DFT results

| crystal | space group | theory | result | observed |
|---|---|---|---|---|
| lithium copper iron oxide LiCu4FeO8 | R3m | r2SCAN | density 5.37 g/cm³; energy above competing phases 22 meV/atom; cohesive energy 4.17 eV/atom | - |
| K4As2O7 | Cm | PBE | density 2.50 g/cm³; energy above competing phases 50 meV/atom; cohesive energy 4.03 eV/atom | - |
| BiO2 (dibismuth tetroxide) | P2/c | r2SCAN | density 9.17 g/cm³; energy above competing phases 31 meV/atom; cohesive energy 3.72 eV/atom | - |
| lithium copper palladium iodide LiCuPdI6 | R3 | r2SCAN+rVV10 | density 5.59 g/cm³; energy above competing phases 37 meV/atom; cohesive energy 2.52 eV/atom | - |
| GaOHF2 | C2/c | r2SCAN+rVV10 | density 4.62 g/cm³; energy above competing phases -23 meV/atom; cohesive energy 4.28 eV/atom | - |
| calcium platinum silicide CaPtSi | Pnma | PBE | density 7.69 g/cm³; energy above competing phases 38 meV/atom; cohesive energy 4.94 eV/atom; states at Fermi level 0.47 per eV per atom | - |
| EuLi2SiS4 | I-42m | PBE | density 3.31 g/cm³; cohesive energy 4.11 eV/atom | - |
| platinum indium telluride PtIn4Te2 | I4/mcm | r2SCAN | density 8.16 g/cm³; energy above competing phases 265 meV/atom; cohesive energy 3.10 eV/atom; states at Fermi level 0.49 per eV per atom | - |
| NbCoRhAl intermetallic | F-43m | r2SCAN | density 8.23 g/cm³; energy above competing phases 38 meV/atom; cohesive energy 5.66 eV/atom; states at Fermi level 0.13 per eV per atom | - |
| cesium lead oxide Cs2PbO3 | Cmcm | r2SCAN | density 6.37 g/cm³; energy above competing phases -71 meV/atom; cohesive energy 3.47 eV/atom | - |
| RbZnSb | P63/mmc | r2SCAN | density 4.48 g/cm³; energy above competing phases -113 meV/atom; cohesive energy 2.10 eV/atom | - |
| Pt2Mo-type Ni2Mo | - | r2SCAN | density 9.83 g/cm³; energy above competing phases 6 meV/atom; cohesive energy 5.02 eV/atom; states at Fermi level 0.69 per eV per atom | - |
| RbBO4H4 | I-4 | r2SCAN+rVV10 | density 2.72 g/cm³; energy above competing phases 10 meV/atom; cohesive energy 4.45 eV/atom | - |
| HgZnMoO4 | F-43m | r2SCAN | density 4.60 g/cm³; energy above competing phases 51 meV/atom; cohesive energy 4.35 eV/atom | - |
| Na2CdSn intermetallic | F-43m | r2SCAN | density 4.85 g/cm³; energy above competing phases 28 meV/atom; cohesive energy 1.87 eV/atom; states at Fermi level 0.03 per eV per atom | - |
| MgEuHF3 | Cmc21 | r2SCAN | density 4.89 g/cm³; energy above competing phases 58 meV/atom; cohesive energy 4.53 eV/atom | - |
| MnBi (manganese bismuthide) | P4/mmm | r2SCAN | density 9.45 g/cm³; energy above competing phases 243 meV/atom; cohesive energy 2.56 eV/atom; states at Fermi level 0.52 per eV per atom | MnBi (low-temperature phase (LTP), P63/mmc): density = 9.013 g/cm³ (calculated from unit cell) |
| LiVTe2 | P-3m1 | r2SCAN | density 5.56 g/cm³; energy above competing phases 32 meV/atom; cohesive energy 3.48 eV/atom; states at Fermi level 0.79 per eV per atom | - |
| tavorite-type lithium nickel fluorosulfate | - | r2SCAN | density 3.50 g/cm³; energy above competing phases 3 meV/atom; cohesive energy 4.53 eV/atom | - |
| yttrium ruthenium iodide Y3RuI3 | P21/m | r2SCAN | density 5.44 g/cm³; energy above competing phases -8 meV/atom; cohesive energy 4.36 eV/atom; states at Fermi level 0.27 per eV per atom | - |
| rubidium sodium strontium bromide RbNaSrBr4 | Imma | r2SCAN | density 3.00 g/cm³; energy above competing phases 68 meV/atom; cohesive energy 3.35 eV/atom | - |
| lutetium nickel silicide LuNiSi | Pnma | r2SCAN | density 9.11 g/cm³; energy above competing phases -36 meV/atom; cohesive energy 5.42 eV/atom; states at Fermi level 0.46 per eV per atom | - |
| vanadium tin silicide V6SnSi | Pm-3 | PBE | density 6.64 g/cm³; energy above competing phases 25 meV/atom; cohesive energy 5.24 eV/atom; states at Fermi level 1.67 per eV per atom | - |
| hexagonal GaNiMn | P63/mmc | r2SCAN | density 7.82 g/cm³; energy above competing phases -29 meV/atom; cohesive energy 3.94 eV/atom; states at Fermi level 0.39 per eV per atom | - |